Task: estimate the r2SCAN's bands fitted to HSE06's (with spin-orbit coupling) result for HgAs₄ [P2₁2₁2₁] (temperature: 600, bands: hse06, carriers: electrons, doping: 19).
Answer: band gap of the bands used, in HSE06 with spin-orbit coupling 1.08 eV

Q: What does r2SCAN's bands fitted to HSE06's (with spin-orbit coupling) give for InScO₃ [R3̄]?
A: The band gap of the bands used, in HSE06 with spin-orbit coupling is 4.88 eV.

Task: estimate the r2SCAN's bands fitted to HSE06's (with spin-orbit coupling) result for KLi4Mg2Bi2Sb [R3m] (temperature: 600, bands: hse06, carriers: electrons, doping: 19).
Answer: band gap of the bands used, in HSE06 with spin-orbit coupling 0.87 eV

Task: estimate the r2SCAN's bands fitted to HSE06's (with spin-orbit coupling) result for CuSbTeSe [Pnma] (temperature: 600, bands: hse06, carriers: electrons, doping: 19).
Answer: band gap of the bands used, in HSE06 with spin-orbit coupling 0.77 eV

Task: estimate the r2SCAN's bands fitted to HSE06's (with spin-orbit coupling) result for SnHfSe₃ [Pnma] (temperature: 600, bands: hse06, carriers: electrons, doping: 19).
Answer: band gap of the bands used, in HSE06 with spin-orbit coupling 1.31 eV

Q: What does r2SCAN's bands fitted to HSE06's (with spin-orbit coupling) give for CuAu2TaTe4 [P-42c]?
A: The band gap of the bands used, in HSE06 with spin-orbit coupling is 1.49 eV.

Q: What does r2SCAN's bands fitted to HSE06's (with spin-orbit coupling) give for HgAs₂ [P3̄m1]?
A: The band gap of the bands used, in HSE06 with spin-orbit coupling is 0.90 eV.

Q: What does r2SCAN's bands fitted to HSE06's (with spin-orbit coupling) give for spinel CdGa2O4 [Fd-3m] (temperature: 300, bands: hse06, carriers: electrons, doping: 19)?
A: The band gap of the bands used, in HSE06 with spin-orbit coupling is 3.40 eV.

Q: What does r2SCAN's bands fitted to HSE06's (with spin-orbit coupling) give for stannite-type HgCu₂SiTe₄ (temperature: 600, bands: hse06, carriers: electrons, doping: 19)?
A: The band gap of the bands used, in HSE06 with spin-orbit coupling is 0.68 eV.

Task: estimate the r2SCAN's bands fitted to HSE06's (with spin-orbit coupling) result for AuAlTe2 [Ibam] (temperature: 600, bands: hse06, carriers: electrons, doping: 19).
Answer: band gap of the bands used, in HSE06 with spin-orbit coupling 1.36 eV

Task: estimate the r2SCAN's bands fitted to HSE06's (with spin-orbit coupling) result for CuAgO₂ [I4₁/a] (temperature: 600, bands: hse06, carriers: holes, doping: 19).
Answer: band gap of the bands used, in HSE06 with spin-orbit coupling 0.86 eV

Task: estimate the r2SCAN's bands fitted to HSE06's (with spin-orbit coupling) result for ScYTe₂Se₂ [C2/c] (temperature: 600, bands: hse06, carriers: electrons, doping: 19).
Answer: band gap of the bands used, in HSE06 with spin-orbit coupling 1.11 eV

Q: What does r2SCAN's bands fitted to HSE06's (with spin-orbit coupling) give for chalcopyrite In₀.₅Ga₀.₅P [I4̄2d] (temperature: 300, bands: hse06, carriers: holes, doping: 19)?
A: The band gap of the bands used, in HSE06 with spin-orbit coupling is 2.02 eV.

Task: estimate the r2SCAN's bands fitted to HSE06's (with spin-orbit coupling) result for AuBa₂P [Fm3̄m] (temperature: 600, bands: hse06, carriers: electrons, doping: 19).
Answer: band gap of the bands used, in HSE06 with spin-orbit coupling 0.97 eV

Task: estimate the r2SCAN's bands fitted to HSE06's (with spin-orbit coupling) result for AuCaSrSb [P4/nmm] (temperature: 300, bands: hse06, carriers: holes, doping: 19).
Answer: band gap of the bands used, in HSE06 with spin-orbit coupling 0.60 eV

Task: estimate the r2SCAN's bands fitted to HSE06's (with spin-orbit coupling) result for sulvanite-type copper tantalum selenide (temperature: 900, bands: hse06, carriers: electrons, doping: 19).
Answer: band gap of the bands used, in HSE06 with spin-orbit coupling 2.49 eV